Ta3GaC [Cmcm, No. 63] | PET-OMAD-S (machine-learned potential) | Hill shear modulus: 101.7 GPa | polycrystalline Young's modulus (Hill): 262.0 GPa | Poisson's ratio (Hill): 0.288 | aggregate compressional wave velocity VP: 4.872 km/s | isotropic aggregate VS: 2.658 km/s | Debye temperature ΘD from the average sound velocity: 362.7 K
ordered PbSe0.2Te0.8 [C2/m, No. 12] | PBEsol | Hill shear modulus: 27.42 GPa | polycrystalline Young's modulus (Hill): 68.69 GPa | Poisson's ratio (Hill): 0.253 | aggregate compressional wave velocity VP: 3.150 km/s | isotropic aggregate VS: 1.813 km/s
YAgCuIn [F-43m, No. 216] | PET-MAD-S 1.6 (machine-learned potential) | Hill shear modulus: 25.02 GPa | polycrystalline Young's modulus (Hill): 67.71 GPa | elastic tensor component C11: 96.00 GPa | elastic tensor component C12: 67.11 GPa | elastic tensor component C44: 36.15 GPa | Poisson's ratio (Hill): 0.353
RaCd2Sb2 [P-3m1, No. 164] | PET-MAD-S 1.6 (machine-learned potential) | Hill shear modulus: 16.83 GPa | polycrystalline Young's modulus (Hill): 44.29 GPa | elastic tensor component C11: 70.48 GPa | elastic tensor component C12: 21.28 GPa | elastic tensor component C13: 23.93 GPa | elastic tensor component C33: 82.43 GPa